{"formula": "MgIrRuCoC", "sg": "Pmm2", "case": "4 + 4 superlattice", "xc": "MACE-MPA-0 (machine-learned potential)", "atomic volume [Å3/atom]": 12.5}